Computed values

At the RPBE level, the (001) surface of Mn7GeN2 (P4/mmm) shows an energy of hydrogen adsorption with the revised Perdew–Burke–Ernzerhof (RPBE) functional of -0.08 eV.
At the RPBE level, a (100) slab of Ru2BiYO7 (Imma) (remark: relaxed again into space group I2_12_12_1) shows an energy of hydrogen adsorption with the revised Perdew–Burke–Ernzerhof (RPBE) functional of -1.137 eV.
At the RPBE level, a (001) slab of NiSrGe (Pnma) shows an energy of hydrogen adsorption with the revised Perdew–Burke–Ernzerhof (RPBE) functional of -0.08 eV, an E_ads of CO (RPBE) of -0.733 eV and a H adsorption energy minus CO adsorption energy (RPBE) of 0.65 eV.
At the RPBE level, the (010) surface of Sr3Ru2O7 (Ccce) shows an energy of hydrogen adsorption with the revised Perdew–Burke–Ernzerhof (RPBE) functional of 0.06 eV, an E_ads of CH3 (RPBE) of 1.46 eV and a H adsorption energy minus CH3 adsorption energy (RPBE) of -1.40 eV.
At the RPBE level, a (10-11) slab of Mo9Cs2Te10 (R-3) shows an energy of hydrogen adsorption with the revised Perdew–Burke–Ernzerhof (RPBE) functional of 0.33 eV.
According to RPBE, a (111) slab of ordered Mg0.25Cd0.75Pd3 (Im-3m) has an energy of hydrogen adsorption with the revised Perdew–Burke–Ernzerhof (RPBE) functional of -0.39 eV, an energy of oxygen adsorption with the revised Perdew–Burke–Ernzerhof (RPBE) functional of 1.03 eV and a DFT-RPBE ΔΔE_ads(H − O) of -1.42 eV.
At the RPBE level, Ir2Zr2Ca (P4/mbm) (slab: large) shows an energy of hydrogen adsorption with the revised Perdew–Burke–Ernzerhof (RPBE) functional of -0.882 eV.
According to RPBE, the (010) surface of LiGe2As3 (Cc) (remark: relaxed again to a volume 9% larger than its try's) has an energy of hydrogen adsorption with the revised Perdew–Burke–Ernzerhof (RPBE) functional of -0.24 eV.
At the RPBE level, a (10-11) slab of Pd3S8 (R-3) shows an energy of hydrogen adsorption with the revised Perdew–Burke–Ernzerhof (RPBE) functional of -0.23 eV, an energy of oxygen adsorption with the revised Perdew–Burke–Ernzerhof (RPBE) functional of 1.38 eV and a DFT-RPBE ΔΔE_ads(H − O) of -1.61 eV.
At the RPBE level, a (11-22) slab of Ta5Si3N (P6_3/mcm) shows an energy of hydrogen adsorption with the revised Perdew–Burke–Ernzerhof (RPBE) functional of -0.53 eV, an E_ads of OH (RPBE) of -1.36 eV and a H adsorption energy minus OH adsorption energy (RPBE) of 0.83 eV.
At the RPBE level, a (101) slab of Hf3ScSi4 (Pm) shows an energy of hydrogen adsorption with the revised Perdew–Burke–Ernzerhof (RPBE) functional of -1.13 eV.
At the RPBE level, the (001) surface of InZr2Te4 (P2/m) (remark: relaxed again to a volume 8% larger than its try's) shows an energy of hydrogen adsorption with the revised Perdew–Burke–Ernzerhof (RPBE) functional of 0.93 eV.
According to RPBE, the (221) surface of Mn5Ga3 (Cmmm) (slab: large) (remark: relaxed again into space group Amm2) has an energy of hydrogen adsorption with the revised Perdew–Burke–Ernzerhof (RPBE) functional of -0.77 eV, an energy of nitrogen adsorption with the revised Perdew–Burke–Ernzerhof (RPBE) functional of -1.05 eV and a DFT-RPBE ΔΔE_ads(H − N) of 0.28 eV.
At the RPBE level, W4Nb (C2/m) shows an energy of hydrogen adsorption with the revised Perdew–Burke–Ernzerhof (RPBE) functional of -0.85 eV, an E_ads of OH (RPBE) of -1.869 eV and a H adsorption energy minus OH adsorption energy (RPBE) of 1.02 eV.
According to RPBE, the (110) surface of ScCo (Pm-3m) has an energy of hydrogen adsorption with the revised Perdew–Burke–Ernzerhof (RPBE) functional of -0.88 eV, an E_ads of OH (RPBE) of -1.77 eV and a H adsorption energy minus OH adsorption energy (RPBE) of 0.89 eV.
At the RPBE level, the (103) surface of LaMn2Ge2 (I4/mmm) shows an energy of hydrogen adsorption with the revised Perdew–Burke–Ernzerhof (RPBE) functional of 0.03 eV, an energy of chlorine adsorption with the revised Perdew–Burke–Ernzerhof (RPBE) functional of -1.66 eV and a DFT-RPBE ΔΔE_ads(H − Cl) of 1.69 eV.
According to RPBE, the (110) surface of Sr2RuNbO6 (I4/m) has an energy of hydrogen adsorption with the revised Perdew–Burke–Ernzerhof (RPBE) functional of -0.364 eV.
According to RPBE, a (10-10) slab of Mo3NaTe3 (P6_3/m) has an energy of hydrogen adsorption with the revised Perdew–Burke–Ernzerhof (RPBE) functional of 0.77 eV.
At the RPBE level, a (111) slab of Cu3Ni (Pm-3m) shows an energy of hydrogen adsorption with the revised Perdew–Burke–Ernzerhof (RPBE) functional of -0.34 eV, an energy of sulfur adsorption with the revised Perdew–Burke–Ernzerhof (RPBE) functional of -1.199 eV and a DFT-RPBE ΔΔE_ads(H − S) of 0.86 eV.
At the RPBE level, a (110) slab of Fe9CeSi4 (I4/mcm) shows an energy of hydrogen adsorption with the revised Perdew–Burke–Ernzerhof (RPBE) functional of -0.79 eV, an E_ads of OH (RPBE) of -1.31 eV and a H adsorption energy minus OH adsorption energy (RPBE) of 0.52 eV.
According to RPBE, the (102) surface of BaMg4Si3 (P4/mmm) has an energy of hydrogen adsorption with the revised Perdew–Burke–Ernzerhof (RPBE) functional of -0.50 eV.
At the RPBE level, a (10-11) slab of Cu2YP2 (P-3m1) shows an energy of hydrogen adsorption with the revised Perdew–Burke–Ernzerhof (RPBE) functional of -0.083 eV.
At the RPBE level, a (001) slab of Ga2Ni2Sr (I4/mmm) (slab: large) shows an energy of hydrogen adsorption with the revised Perdew–Burke–Ernzerhof (RPBE) functional of 0.04 eV.
At the RPBE level, a (010) slab of InSr (Fdd2) shows an energy of hydrogen adsorption with the revised Perdew–Burke–Ernzerhof (RPBE) functional of -0.10 eV, an E_ads of OH (RPBE) of -1.50 eV and a H adsorption energy minus OH adsorption energy (RPBE) of 1.41 eV.